With r²SCAN+rVV10//rev-vdW-DF2, we obtain for the surface reaction ZrCpCl3* + AlCl2* → ZrCpCl2* + AlCl3* on the Al-terminated (110) surface of D0_23 ZrAl3 (remark: the same calculation in rev-vdW-DF2 missed its lab check; no saddle was found on the path) a maximum energy along the proposed reaction path, relative to the separately adsorbed reactants of 0.08 eV.